Compound	Space group	Case	Theory	Specific surface energy [J/m²]
3R-WS2	R3m	(0001) surface	r2SCAN+rVV10	0.19